Calculated properties

LaPtGa2 (Cmmm, no. 65), ε_biax = -4.5% in the (010) plane / GGA-PBEsol (remark: doubtful: two programs disagree under PBEsol) / elastic strain energy 51.89 meV/atom
zinc-blende InP (F-43m), +2.25% shear strain between [001] and [110] / PET-MAD-S 1.6 (machine-learned potential) / elastic strain energy 1.464 meV/atom / shearing stress (τ) 0.870 GPa
Sr3Zn2Sn2 (Immm, no. 71), +3% biaxial strain in (001), no Poisson relaxation / SevenNet-0 (machine-learned potential) / elastic strain energy 13.34 meV/atom / mean biaxial stress (tension positive) 2.176 GPa
Pb7Bi2 (P-31m), -2.4% biaxial strain in the (0001) plane / PET-OMAD-S (machine-learned potential) / elastic strain energy 7.214 meV/atom / mean biaxial stress (tension positive) -1.704 GPa
4H-Ge (P63/mmc, no. 194), ε = +3% along [0001], all other strain components zero / Tersoff (force field) / elastic strain energy 9.990 meV/atom / uniaxial stress (tension positive) 4.598 GPa
In2Al2BP5 (Cm, no. 8), ε_biax = +2.4% in the (010) plane / GGA-PBEsol / elastic strain energy 12.83 meV/atom / mean biaxial stress (tension positive) 4.236 GPa
W3Au (Pm-3n, no. 223), uniaxial [111] strain of +1.6% / AM05 / elastic strain energy 1.588 meV/atom / uniaxial stress (tension positive) 2.315 GPa
TiMoN2 (P63/mmc, no. 194), under +0.75% shear between [1-100] and [0001] / PET-OMat-S (machine-learned potential) / elastic strain energy 0.353 meV/atom / shearing stress (τ) 1.502 GPa
In4Al3P5As2 (R3m), +2% uniaxial strain along [11-20] / r²SCAN / elastic strain energy 2.996 meV/atom / uniaxial stress (tension positive) 1.978 GPa
GaAl6Sb4As3 (R3m, no. 160), ε_biax = +1.5% in the (0001) plane / PET-OMAD-S (machine-learned potential) / elastic strain energy 4.275 meV/atom / mean biaxial stress (tension positive) 1.701 GPa
YbCo2Ga2 (I4/mmm, no. 139), ε_biax = -3% in the (001) plane / GGA-PBEsol / elastic strain energy 9.145 meV/atom / mean biaxial stress (tension positive) -2.924 GPa
MnCo2InN (P4/mmm), -0.8% uniaxial strain along [001] / r²SCAN (remark: doubtful) / elastic strain energy 0.811 meV/atom / uniaxial stress (tension positive) -2.716 GPa